Simulation summary

Calculations on MnSbSe (space group P21/c, no. 14) with r²SCAN yield a magnitude of the Mn spin magnetic moment with spin-orbit coupling of 4.03 Bohr magnetons and a total spin magnetization with SOC of 4.00 μB per formula unit.
Calculations on Ba3EuIr2O9 (space group C2/c) with r²SCAN yield a magnitude of the Eu spin magnetic moment with spin-orbit coupling of 5.95 Bohr magnetons, a magnitude of the Ir spin magnetic moment with spin-orbit coupling of 0.19 Bohr magnetons and a total spin magnetization with SOC of 5.09 μB per formula unit.